C15H11ClO4 (P21, monoclinic) by HSE06 => theoretical VBM–CBM gap 3.7 eV
FrH2PO2 (Pnma, orthorhombic) by r²SCAN => theoretical VBM–CBM gap 5.6 eV
RhCrCuSe4 (Imma, orthorhombic) by HSE06 => theoretical VBM–CBM gap 0.0 eV
In12ZnMg6 (R-3, rhombohedral) by r²SCAN => theoretical VBM–CBM gap 0.0 eV
RuNiCa2Si2 (P-4m2, tetragonal) by HSE06 => theoretical VBM–CBM gap 0.0 eV
Sn8FeCa4 (Pmm2, orthorhombic) by r²SCAN => theoretical VBM–CBM gap 0.0 eV
OsK2O3 (P63/m, hexagonal) by r²SCAN => theoretical VBM–CBM gap 1.9 eV
C22H24O4S2 (P-1) by r2SCAN+rVV10 => theoretical VBM–CBM gap 2.4 eV
InTeSe (P21/c, monoclinic) by HSE06 => theoretical VBM–CBM gap 1.4 eV
Mn3Al4Si2 (C2) by r²SCAN => theoretical VBM–CBM gap 0.0 eV
Au2S (Pn-3m, cubic) by HSE06 => theoretical VBM–CBM gap 2.9 eV
AlSiSe3 (P-31m, trigonal) by GW (G₀W₀@r2SCAN) => theoretical VBM–CBM gap 2.9 eV